formula & space group & system & theory & remark & theoretical minimum direct band gap [eV] \\
\hline
In2Ga3P4As & Cm & (010) surface, 6.0 Å film & DFT-HSE06 & - & 1.480 \\
ZnCu₂Br₄(101) surface & I4̄2m, #121 & slab thickness = 14.9 Å & DFT-PBEsol & - & 1.486 \\
SrCsSbBr₆(112̄0) surface & P312, #149 & slab thickness = 3.8 Å & DFT-HSE06 & doubtful: the cells may differ in a second way, such as a distortion that only some of them made, so their differences needn't come from the stated change & 3.038 \\
Li2HgSiSe4 & I-42m & (100) surface, 11.4 Å film & HSE12 & - & 2.457 \\
Cd2SSe & I-42d & (110) surface, 8.4 Å film & HISS & - & 2.807 \\
CuAsO₂ & P1̄, #2 & 2D form, 3 ML & sX-LDA & - & 2.748 \\
CsNa5Bi2 & P3m1 & (11-20) surface, 10.9 Å film & DFT-HSE06 & - & 0.508 \\
LaCN2F & Cmcm & - & DFT-HSE06 & - & 3.974 \\